First-principles data

[r2SCAN with HSE06 band edges] Sr2RhSbO6 (space group P21/c), W substitutional on Sb (WSb), in the growth limit that most favours this defect (remark: further charges may be stable): formation energy with the Fermi level at midgap = -0.24 eV